DFT results

According to r2SCAN, zirconium boride (ZrB2) (space group P6/mmm) (AlB2-type, uniaxial tension along [10-10], other stress components relaxed) has a transverse strain along [-12-10] at 1% tensile strain of 0.0 %, a transverse strain along [-12-10] at 2.5% tensile strain of -0.1 %, a transverse strain along [-12-10] at 5% tensile strain of -0.2 %, a transverse strain along [-12-10] at 7.5% tensile strain of -0.5 %, a transverse strain along [-12-10] at 8.8% tensile strain of -0.6 % and a transverse strain along [-12-10] at 10% tensile strain of -0.8 %.
According to LAK on r²SCAN geometries, an O atom (bonded to 3 In; 2.82 Å from the defect) at interstitial H (charge -1; as H on metal; nearest metals In at 1.8 Å, In at 2.1 Å, In at 2.8 Å, In at 2.9 Å and In at 3.5 Å) in amorphous In-Ga oxide (In:Ga = 3:1) (remark: such values missed their lab check; a learned potential made the glass; usually not the lowest form at this charge) has a ¹⁷O quadrupole coupling C_Q (eQV_zz/h) of 2.87 MHz.
According to PBEsol on r²SCAN geometries, a recoiling P atom in InP (space group F-43m) (bonded to 4 In, 144-atom cell at 0 K, kicked along [0.75 0.4 1], 54° from pointing at a bonded neighbour, on a line that passes 1.4 Å from the P atom 3.9 Å ahead, one trajectory after a recoil of 10.9 eV) (remark: not checked against measurements; may be off, as a trajectory didn't conserve energy well) has a trajectory maximum of E_pot − E_pot(perfect crystal) of 7.92 eV.
According to rev-vdW-DF2, an ordered monolayer of the silanetriol C8H20O3Si (O-H* + R-Si(OH)3 → O-Si(OH)2R* + H2O, R = octyl) on hydroxylated m-HfO2(-111) with 2.3 μ1-OH and 2.3 bridging OH per nm² (2.29 molecules per square nanometre, with 1 in the computational cell) (remark: this kind of calculation missed its lab check; such changes were mostly too negative; the silanes aren't cross-linked; protons moved, so the layer isn't quite the equation's product; includes a rearrangement of the surface) has a change in work function after coating, taken as the vacuum-level step with band bending neglected of -1.33 eV.
At the r²SCAN+rVV10 level, the etch step *AlCl2 + HCl(g) → *AlCl2-Cl + H (on 1 Cl) (HCl splitting its H-Cl bond; once the site has reacted with 2 HCl) on Al2O3(1-102) (α phase, clean surface) (computational cell spanning 1.22 nm² in the surface plane) (remark: charges from the smooth valence density) shows a transition-state Bader charge summed over all atoms of the incoming gas of -0.14 e.
At the HSE06 level, H_i–V_As in zinc-blende gallium(III) arsenide (space group F-43m) (spin moment 0 μB at q = 0, 1 μB at q = -1, metastable structure at q = 0 and -1) (remark: one charge is never the lowest (negative U); from an extrapolated curve; such barriers missed their lab check, and real ones can be far lower) shows a Marcus barrier for electron capture in charge state 0 of 0.05 eV.
According to r2SCAN, cation–anion codoped Pca2₁ ZrO2 (Nb on 6.25% of cation sites, N on 3.12% of anion sites) (zero stress, single Zr30Nb2O62N2 SQS cell, homogeneous polarization switching with polar and spacer layers interchanged) (remark: not checked against measurements) has a ΔE between final and initial polarization states, E_final − E_initial, with dopants kept on their original sites of 3.0 meV per formula unit and a Ps = ΔP/2 along the c axis of 51.9 μC/cm².
According to PBEsol at r²SCAN's lattice, B on Mg's site next to a vacancy of Mg in MgO (space group Fm-3m) (charge -1, Cs symmetry, local vibrational mode: the 2nd highest of 4) (remark: its lab check passed, but had no case like this) has a ν_harm of 1032 1/cm.
According to HSE06 on r²SCAN geometries, CdTe (F-43m) at a substitutional P doping level of 4.5×10²⁰ cm⁻³ (Te-site dopant fraction x = 3.12%) (periodically arranged neutral impurities, cell dimensions from r2SCAN+rVV10 for the undoped crystal, no spin-orbit interaction) (remark: not checked against measurements) has a hole Fermi energy (Ev − EF) with the acceptors replaced by host atoms and their holes compensated by jellium of 0.133 eV.
At the r²SCAN on r²SCAN+rVV10 geometries level, the reaction Sn-O + HBr → Sn-Br + H-O of one molecule with one Sn-O bond in amorphous SnO2 (at one 2.17 Å bond picked as typical, with the attacked Sn bonded to 6 O, and the leaving O to 3 Sn at angles of 101° and 106° to the bond) (remark: the same calculation in r2SCAN+rVV10 missed its lab check on reaction energies; a learned potential made the glass; other bonds change too; the search is unsure in glasses with a metal; the molecule falls apart with no barrier) shows an energy of the product minus that of the free molecule plus the empty glass of 1.86 eV.
According to HSE06, Se on Si's site in zinc-blende SiGe (space group F-43m) (an ordered alloy, charge +1, spin 1/2, about Td symmetry, nucleus: Se with 4 Ge at 2.59 to 2.60 Å, part of the defect, 2.59 Å from the atom with the most spin) (remark: the isotropic part lacks core polarization; in a test radical the isotropic part was over 25% off the all-electron value) has a smallest-magnitude principal Se-77 HFCC of 2095 MHz, an intermediate-magnitude principal value of the ⁷⁷Se hyperfine tensor of 2095 MHz and a ⁷⁷Se A-tensor principal component of greatest magnitude of 2095 MHz.
According to rev-vdW-DF2, Rh_Si in ZrSi2(021) (Si termination, depth 5.6 Å) (in the c < a < b setting) has a Rh height above the topmost atoms of the clean surface of -5.64 angstrom, a Rh offset from the lattice site of 0.17 angstrom, a minimum Rh–Si interatomic distance of 2.40 angstrom, a minimum Rh–Zr interatomic distance of 2.75 angstrom, a q_Bader(Rh) of -1.24 e and a maximal displacement magnitude among host atoms of 0.24 angstrom.